Calculated properties

Σ43 (335)[1-10] symmetric tilt grain boundary in fcc Al
functional: r2SCAN
remark: not checked against measurements
reversible work of separation into plain, relaxed crystal faces: 1.54 J/m^2
Griffith work of fracture of the perfect crystal on the boundary planes: 2.10 J/m^2

attack of F⁻(aq) that cleaves the Hf–O linkage in Hf(OH)₃–OSi(OH)₃ (a molecular model of hafnium silicate), with 3 extra explicit water molecules and 1 M etchant, route where the new group first attaches to the metal
functional: ωB97M-V/SMD//B3LYP-D4
remark: this method missed its lab check; includes the metal's uptake of water; the metal may hold too few waters; forms with a further bridge, which can be much lower, were left out
electronic energy of the pre-reaction complex with respect to the separated reactants: -120.0 kJ mol⁻¹
ΔE_elec of TS1 (Hf-F formation) vs. separated reactants: -102.6 kJ mol⁻¹
ΔE_elec of Int1 (incoming non-aqua ligand coordinated to the metal, bond not yet cleaved) relative to infinitely separated reactants: -174.5 kJ mol⁻¹
ΔE(TS2, 2 H transfers) relative to separated reactants: -115.4 kJ mol⁻¹
electronic energy of the second reaction intermediate referenced to the free reactants (before bond cleavage, metal bearing a new non-water ligand): -136.8 kJ mol⁻¹
electronic energy of the third saddle point (Hf-O breaking) relative to the separated-reactant limit: -116.2 kJ mol⁻¹

SiF3N(CH3)2 adsorbed on Si-terminated HfSi(210) (axes b < c < a)
functional: optB88-vdW//rev-vdW-DF2
remark: the same calculation in rev-vdW-DF2 missed its lab check
adsorption energy (negative values indicate binding): -1.02 eV
E_form relative to CH₄, NH₃, SiH₄, HF and H₂ gases: -3.80 eV

BHOCH(CH₂N(CH₃)₂)(CH₃) on a (111)-oriented Cu surface
functional: r2SCAN+rVV10//rev-vdW-DF2
remark: the same calculation in rev-vdW-DF2 missed its lab check
E_form relative to BH₃, H₂O, CH₄, NH₃ and H₂ gases: 2.42 eV

Al3 Ni2(112̄1) slab (P3̄m1), outer planes as cut: Ni/Al/Ni/Al at depths of 0.0/0.3/0.5/0.9 Å, axes: 4.0 × 4.0 × 4.9 Å
functional: RPBE//rev-vdW-DF2
remark: not checked against measurements
work function φ: 4.27 eV

polar o-HfO₂ co-doped on the cation sublattice with In (6.25%) and Ta (6.25%), zero stress, single Hf₂₈In₂Ta₂O₆₄ SQS, single domain, axis 1 ∥ long axis, axis 3 ∥ P (fluorite reference)
functional: r2SCAN+rVV10
remark: not checked against measurements
elastic constant C11: 390 GPa
elastic constant C22: 411 GPa
elastic constant C33: 399 GPa
elastic constant C23: 135 GPa
elastic constant C13: 113 GPa
elastic constant C12: 153 GPa

formation of [In(HO₂)(H₂O)₅]²⁺ from [In(H₂O)₆]³⁺ and HO₂⁻ in aqueous solution with release of H₂O, ligand, in any protonation state: peroxide
functional: LC-ωPBE-D3(BJ)/SMD//B3LYP-D4 with no outer waters
remark: the same calculation in ωB97M-V/SMD missed its lab check; the method's mean absolute error on like measurements is 8.8 log units
log₁₀ K_bind (25 °C): 17.0

Si₃H₈_ads → SiH₃SiH₂SiH₂_ads + H_ads on silicon-terminated tetragonal WSi₂(112)
functional: rev-vdW-DF2
remark: this method missed its lab check
activation energy from the adsorbed reactant: 0.26 eV
ETS − E(gas-phase reactant): -0.28 eV

gaseous PCl2(SMe), name: dichloro(methanethiolato)phosphine
functional: ωB97X-D3(BJ)
zero-point energy correction: 1.191 eV
lowest harmonic wavenumber ν̃_min: 77 1/cm
maximum harmonic vibrational wavenumber: 3194 1/cm

amorphous Si₃N₄ with an amorphous Al₂O₃ overlayer, Al atom (bonded to 3 O at 1.82 to 1.98 Å and 2 N at 1.82 to 2.10 Å; 0.5 Å into the amorphous Si3N4 from the interface) in a stack
functional: HSE06 ΔSCF
remark: atoms' shifts narrowly missed their lab check; one small model of the interface; the frozen core made Al's shifts 12% off in test molecules; the band offset between the layers probably has the wrong sign
Al 2p chemical shift from the average binding energy in the bulk-like region of the amorphous Al₂O₃: -0.13 eV

sapphire (alumina), Ru substitutional on Al, overall spin moment 2 μB when the defect charge is +1, 1 μB when it is 0
functional: r2SCAN
remark: such values missed their lab check
full width at half maximum of the emission band at 0 K for electron capture at charge +1: 0.71 eV
full width at half maximum of the emission band at 0 K for hole capture at charge 0: 0.68 eV

TiAl₃ (titanium trialuminide) (I4/mmm), Li substitutional on Ti, chemical potentials bounded by the elemental phases or spontaneous vacancy formation, competing compounds not considered
functional: PBEsol on r2SCAN geometries
remark: not checked against measurements
solution energy of Li under Ti-rich conditions, relative to bulk Li: 1.55 eV
solution energy of Li under Al-rich conditions, relative to bulk Li: -0.06 eV

Ru(0001), with a quarter layer of O in hcp hollows (2×2), C atom (bonded to 2 H, N and C; C-N 1.41 Å, C-C 1.51 Å) of intact adsorbed NEt3, coverage 0.99 per nm²
functional: r2SCAN ΔSCF on r2SCAN+rVV10 geometries
remark: not checked against measurements
core-level C 1s binding-energy shift (relative to C bonded to 2 H, N and C in gaseous NEt3, after adding the adsorbate-free surface's work function): -0.67 eV
initial-state part of the C 1s shift (relative to C bonded to 2 H, N and C in gaseous NEt3, after adding the adsorbate-free surface's work function): 1.93 eV
final-state (screening) part of the C 1s shift (relative to C bonded to 2 H, N and C in gaseous NEt3, after adding the adsorbate-free surface's work function): -2.60 eV

fcc-Cu(111)/B32-LiAl(110) interface, listed bottom to top, common cell with 10:2 surface unit cells, peak strain 1.2%, successive crystals' close-packed directions rotated 6°
functional: RPBE
remark: the same calculation in r2SCAN missed its lab check; an idealized interface
work of adhesion between lower Cu and upper LiAl: 1.80 J/m^2

the reaction CF2C(O)O* → CFC(O)O* + F* on Rh(211)
functional: optB88-vdW//rev-vdW-DF2
remark: the same calculation in rev-vdW-DF2 missed its lab check
activation energy from the adsorbed reactant: 0.68 eV

LiF(100) facet, reaction Li* + F* + HBr(g) → LiBr* + HF(g) at a top Li atom (originally bonded to 5 F), surface unit cell of 1.18 nm²
functional: RPBE//r2SCAN+rVV10
remark: not checked against measurements
reaction energy of the ligand uptake step: 0.48 eV

amorphous SiO₂ surface with an OH density of 4.1 nm⁻², H2 adsorbed on a full inhibitor layer of bis(dimethylamino)dimethylsilane (bound by SiMe2(NMe2)2 + H* → SiC4H12N* + C2H7N; 2.1 per nm²), 1.45 nm² supercell, gas pressure 10 Pa
functional: transition-state theory on ωB97M-V//r2SCAN+rVV10
remark: r2SCAN+rVV10 missed its lab check on layers' densities and losses; one patch of a glass that a learned potential made; the slab has a lower form
log10 of the equilibrium site occupancy (fraction of sites) by the intact molecule at 250 °C, neglecting reactions: -8.3

product complex for the gas-phase abstraction reaction RhCl(PF₃)₂ + SiH₃ → Rh(PF₃)₂ + SiH₃Cl, spin multiplicity 2
functional: ωB97M-V//ωB97X-D3(BJ)
remark: not checked against measurements
ΔH(298 K) relative to separated reactants: -188.7 kJ mol⁻¹

W(110) with 0.9 Cl per nm² on its terrace, etch step *WO2 + *Cl → WO2Cl(g) (the W is an adatom, and takes Cl from the terrace), 1.13 nm² cell
functional: RPBE//r2SCAN+rVV10
remark: not checked against measurements; the open-shell product is less sure
energy change of reaction through to fully separated products: 4.28 eV
desorption energy (E_des) of the gas-phase product: 3.53 eV
desorption energy of the gaseous product from its lowest adsorbed form found: 3.89 eV

La-substituted polar orthorhombic Hf₀.₅Zr₀.₅O₂ with La on 6.25% of cation sites and 1.56% of the O sites vacant to compensate it, in-plane cell vectors of the polar phase's (111) plane scaled by 0% biaxial strain, own orientation of lowest energy, one special quasi-random Hf₁₅Zr₁₅La₂O₆₃ cell
functional: HSE06 on r2SCAN+rVV10 geometries
remark: not checked against measurements
relative energy with respect to the ferroelectric Pca2_1 film: 0.0 meV per formula unit

clean (101̄0)-oriented AlN surface, C atom (in C2H5S; bonded to 2 H, C and S) of reacted EtSH (split into C2H5S (on Al) and H (on N)), at a coverage of 1.08/nm²
functional: PBEsol ΔSCF on r2SCAN+rVV10 geometries
remark: not checked against measurements; other products may be lower
core-level C 1s binding-energy shift (relative to C bonded to 2 H, C and S in gaseous EtSH): -1.72 eV

gaseous Mo(allyl)2⁺, quartet, cation of: bis(allyl)molybdenum
functional: B2GP-PLYP-D3(BJ)//ωB97X-D3(BJ)
relative electronic energy of the doublet state (quartet = 0): 0.09 eV

bare Co(0001) surface, O atom (in OH; bonded to H, and to 3 Co of the surface) of reacted MeSO3H (split into CH3O2S (on Co) and OH (on Co)), at a coverage of 1.19/nm²
functional: RPBE ΔSCF on r2SCAN+rVV10 geometries
remark: its lab check passed, but had no case like this; other products may be lower
O 1s core-level binding energy relative to EF (calibrated against one experimental peak): 531.61 eV

gas-phase reaction Ga(iPr-fmd) → Ga + iPr-fmd, iPr-fmd: N,N'-diisopropylformamidinato
functional: r2SCAN-D4//PBE0-D3(BJ)
remark: not checked against measurements
BDE_298: 341.2 kJ mol⁻¹

H/Si(110) (1 H on each first-layer Si), reaction Si-H* + SiCl4 → Si-Cl* + SiHCl3, 1.25 nm² supercell, gas pressure 10 Pa
functional: transition-state theory on HSE06-D3(BJ)//r2SCAN+rVV10
remark: not checked against measurements
log10(k_des/s⁻¹) of the gaseous product at 250 °C: 13.0

zircon-type hafnium silicate, Y substitutional on Hf, charge -1, atom: Si with 4 O at 1.61 to 1.63 Å, 3.0 Å from the defect
functional: PBEsol ΔSCF on r2SCAN geometries
remark: such values missed their lab check; the frozen core may make Si's shifts 10 to 20% too large
change in silicon 2p binding energy from its perfect-crystal value: -0.45 eV

amorphous HfO2 with 6.7 OH per nm², reaction O-H* + GaMe3 → O-GaMe2* + CH4 (GaMe3 = trimethylgallium), 1.19 nm² cell, gas at 10 Pa
functional: transition-state theory on r2SCAN+rVV10
remark: this method missed its lab check on sticking probabilities; one patch of a glass that a learned potential made
Arrhenius activation energy of the surface reaction starting from the adsorbed state at 250 °C: 0.42 eV
log10 of the first-order pre-exponential factor for reaction of the adsorbed species in s⁻¹ at 250 °C: 12.1
log10 of the rate constant from the adsorbed state in s⁻¹ at 250 °C: 8.1
common logarithm of the rate coefficient for the reverse process (per second) at 250 °C: -5.1
log10 of the reaction probability per surface collision at 250 °C: -0.2

zinc-blende GaAs (F-43m), Si on As's site next to Si on Ga's site, charge 0, C3v symmetry, local vibrational mode: the 3rd highest of 4, 2-fold degenerate
functional: r2SCAN
harmonic isotope shift for ²⁸Si → ³⁰Si at both Si atoms of the defect: -9.4 1/cm

reaction NiCl₂(OH₂)(g) + e⁻ → NiCl(OH₂)⁺(g) + Cl(g) + 2e⁻
functional: ωB97M-V//ωB97X-D3(BJ)
remark: not checked against measurements
thermochemical threshold Eth(0 K): 11.39 eV

the reaction CNH* → NH* + C* on Al/Co-terminated CoAl(110)
functional: RPBE//rev-vdW-DF2
activation energy from the adsorbed reactant: 1.45 eV

solid Ga(C9H11F6N2O)(Me)2 (C9H11F6N2O has SMILES CN(C)CCN=C(C=C([O-])C(F)(F)F)C(F)(F)F), molecular crystal, SG P21/c, 4 f.u./primitive cell, hypothetical packing from the In analog, disordered structure modeled as ordered
functional: rev-vdW-DF2
density: 1.685 g/cm3
unit-cell length along the unique axis: 10.573 Å

HfZrO₄ (HZO) (Pc), Al substitutional on Zr, polar orthorhombic phase, Hf and Zr in alternate (001) planes, charge 0, spin 1/2, about C1 symmetry, nucleus: Hf with 7 O at 2.01 to 2.35 Å, 2.35 Å from the atom with the most spin
functional: r2SCAN on HSE06 geometries
remark: a lower, rearranged state exists
Voronoi spin population of the atom: -0.007 electrons